Calculated properties

CdSc3N (space group Pm-3m)
functional: BLYP
energy of formation: -1.00 eV per atom